Simulation summary

According to HSE06 on r2SCAN geometries, a Ga atom (bonded to 4 O; 2.13 Å from the defect) at an O vacancy (charge +2; the missing O was bonded to 2 Ga and 1 Zn; nearest metals Zn at 1.8 Å, Ga at 2.1 Å, Ga at 2.6 Å, Zn at 3.0 Å and Ga at 3.3 Å) in non-crystalline Ga-Zn oxide of metal composition Ga:Zn = 2:1 (remark: such values missed their lab check; a learned potential made the glass) has a ⁷¹Ga QCC (C_Q) of 18.0 MHz.

At the LAK on r2SCAN geometries level, a Ga atom (bonded to 4 O; 2.37 Å from the defect) at interstitial H (charge -1; as a hydroxyl; nearest metals Ga at 2.4 Å, In at 2.6 Å, Ga at 2.7 Å, Ga at 2.8 Å and Ga at 3.1 Å) in non-crystalline In-Ga oxide of metal composition In:Ga = 1:2 (remark: such values missed their lab check; a learned potential made the glass; metals trap two of the electrons, and in HSE06 such forms are almost never as stable as charge +1; includes a lasting rearrangement of the glass) shows a ⁷¹Ga QCC (C_Q) of -29.2 MHz.

At the r2SCAN level, a Ga atom (bonded to 5 O; 3.99 Å from the defect) at an O vacancy (charge +2; the missing O was bonded to 3 Ga; nearest metals Ga at 1.9 Å, Ga at 2.2 Å, Ga at 2.3 Å, Ga at 3.0 Å and Ga at 3.5 Å) in non-crystalline Ga-Zn oxide of metal composition Ga:Zn = 5:1 (remark: such values missed their lab check; a learned potential made the glass) shows a ⁷¹Ga QCC (C_Q) of -10.8 MHz and a quadrupolar asymmetry of 0.77.

At the HSE06 on r2SCAN geometries level, a Ga atom (bonded to 5 O at 1.89 to 2.07 Å) in Ga2O3 (amorphous) (defect-free quenched configuration #7) (remark: such values missed their lab check; a learned potential made the glass) shows a ⁷¹Ga QCC (C_Q) of -17.7 MHz.